DFT results

- CoCuBi in F-43m: PET-OMat-S (machine-learned potential) (remark: without LO-TO splitting) top optical phonon 177 cm-1
- germanium phosphide in R-3m, #166, on the lattice of SiP: rev-vdW-DF2 density of states within about 0.2 eV of the Fermi level 0.074 states/eV per atom, shear modulus (Hill average) 37.32 GPa, Young's modulus (Hill average) 91.31 GPa, elastic constant C11 172.2 GPa, elastic constant C12 46.23 GPa, elastic constant C13 17.37 GPa
- FeCo3Pd in P-1, #2: MS-B86bl net moment 1.7 μB/atom
- Mo2InGaO8 in Imm2, at 7.5 GPa: GGA-PBEsol volume 11 Å³/atom
- TiCo2P2 in I4/mmm: optPBE-vdW net moment 0.2 μB/atom
- Hf4CN in I41md: LDA (remark: doubtful: it includes the strain energy of another functional's geometry) energy of formation -1.2 eV/atom
- Zr2PtS6 in C2/m, #12, at 6 GPa: optB88-vdW hole mass (harmonic mean over directions) 0.463 m_e
- NbCo6Si5 in Cmmm, #65, at 6 GPa: HISS calculated band gap 0.0 eV
- Ca3NiMnO6 in R-3c: HSE06 (remark: not the ground state) onset of strong absorption (10 per μm) 4.892 eV, reflectance at 589 nm 12.15 %, refractive index at 589 nm 2.070, extinction coefficient at 589 nm 0.000, refractive index at 193 nm 2.123, extinction coefficient at 193 nm 0.799
- MgPd2Ag in Fm-3m, #225: r²SCAN+D3(BJ) calculated band gap 0.0 eV
- C5H8F4N2O in C2/c, -0.75% biaxial strain in the (001) plane: r²SCAN+rVV10 (remark: doubtful) hole mass (harmonic mean over directions) 7.302 m_e
- KInF3 in R-3, #148: DD-PBE0 calculated band gap 5.6 eV
- CoCuAl2 in P4/mmm, #123: GGA-PBEsol energy of formation -0.4 eV/atom
- TiNb3S6Se2 in R-3m, #166: r²SCAN volume 20 Å³/atom
- NbCoNiCu in Pmmm, #47: SevenNet-0 (machine-learned potential) (remark: doubtful: it relaxed to a cell whose proportions differ from the given one's by over 8%) bulk modulus 200 GPa
- PF4 in P1, #1: vdW-DF-C09 mean electron mass 1.25 m_e